First-principles data

Q: What does r²SCAN+rVV10//rev-vdW-DF2 give for CH2CC* + O* → CHCC* + OH* on W(110) (remark: not checked against measurements)?
A: The energy change of the surface reaction, each species adsorbed on its own is 0.93 eV.

Task: estimate the RPBE//rev-vdW-DF2 result for RuO(CH3)F3* + H* → RuOF3* + CH4* on Ru(0001) (remark: a much lower path may exist; the saddle is mainly another motion than the bond's breaking).
Answer: E_a relative to separately adsorbed reactants 1.14 eV

Task: estimate the RPBE//rev-vdW-DF2 result for SiHF2* → SiF2* + H* on Ir(211) (remark: not checked against measurements).
Answer: energy change of the surface reaction, each species adsorbed on its own -1.29 eV

Task: estimate the DFT-HSE06 result for Hg incorporated on the Ga sublattice in monoclinic InGaZnO4 in P2/m (cation-ordered structure, total magnetic moment 1 μB for q = 0 and 0 μB for q = -1) (remark: such barriers missed their lab check, and real ones can be far lower).
Answer: classical activation energy for electron capture at charge 0, from the CC diagram 0.28 eV, electron capture barrier from Marcus theory (initial charge state 0) 0.32 eV and activation barrier for capture of a hole at charge -1, Marcus model 0.05 eV

Q: What does r²SCAN+rVV10 give for a surface O atom (bonded to H and Ge, and to Mo of the adsorbate; level with the adsorbate-free surface's top heavy atom) beside the adsorbed product of the step O-H* + MoO2Cl2 → O-MoO2Cl* + HCl on germanium (100) surface (2×1) whose dimers each carry one hydrogen atom and one OH group, with all the groups on the same side of the row (at a coverage of 0.78/nm²) (remark: the product may have lower forms)?
A: The bond distance R(O–H) is 0.96 Å, the bond distance R(O–Ge) is 1.83 Å and the r(O_surf–Mo_ads) is 2.58 Å.

Task: estimate the PBE0-D3(BJ)/SMD//B3LYP-D4 result for the aqueous cleavage of the Si-N bond of Si(OSiH3)2(NH2)-NHSiH3 (a cluster model of silicon oxynitride) by water (3 further explicit waters, in pure water, associative path) (remark: this method missed its lab check; in ωB97M-V/SMD it lies below a neighboring minimum, so is no barrier from that side).
Answer: Gibbs free energy change from the isolated reactants to transition state 3 (silicon–nitrogen bond scission) at 25 °C 17.5 kJ/mol

Q: What does optB88-vdW//rev-vdW-DF2 give for the dissociation of adsorbed SiHI2 into adsorbed SiI2 and H on the Co/Si-terminated CoSi(100) surface (remark: the same calculation in rev-vdW-DF2 missed its lab check)?
A: The activation barrier relative to the adsorbed reactant is 0.03 eV.

Task: estimate the r²SCAN with HSE06 band edges result for Sn incorporated on the Mg sublattice in rutile MgF2 in P42/mnm (optimal growth conditions for doping, Sn at 0 eV and Mg at -4.31 eV on a chemical-potential scale where the pure elements are 0) (remark: an unsure finite-size correction; not checked against measurements).
Answer: formation energy at the VBM for charge state +2 -6.99 eV